DFT (r2SCAN) run on BaAgF6 [R-3m] finished: volume = 14.7 Å³ per atom
hybrid DFT (HSE06) run on BaAgHgGa3 [P63/mmc] finished: volume = 22.9 Å³ per atom
DFT (PBEsol) run on Mg3Sc4Cu [P4/mmm] finished: volume = 21.2 Å³ per atom
DFT (r2SCAN) run on Al₆Pt₂TaTi₃ [P3m1] finished: volume = 15.5 Å³ per atom